DFT results

crystal; symmetry; functional; ΔHf [eV/atom]
bismuth arsenide; R32, rhombohedral; r²SCAN+D4; 0.05
Ca₃Si₄B₁₂; Cmmm, orthorhombic; DFT-r2SCAN; -0.36
TbNi4B; P6/mmm; DFT-r2SCAN; -0.48
Hf₃Zr₄TaC₄N₄; R3̄m, rhombohedral; DFT-r2SCAN; -1.50
Ca₃Pt; P6₃/mmc, hexagonal; DFT-r2SCAN; -0.49
Mg₇O₆(OH)F; P3̄m1, trigonal; r²SCAN+rVV10; -2.94
KBaGaC₆; P3̄m1, trigonal; r²SCAN+rVV10; -0.19
chromium germanium carbide; R3̄m, rhombohedral; DFT-r2SCAN; -0.02